Simulation summary

* CuCdScS3 (Cm): HSE06 volume 22.6 Å^3/atom